DFT results

## orthorhombic K$_{2}$MgH$_{4}$ in Pnma, no. 62
HSEsol results
heat of formation: -0.3 eV/atom

## monoclinic FeInV$_{2}$O$_{8}$ in C2/m, no. 12
r2SCAN+U results
heat of formation: -2.1 eV/atom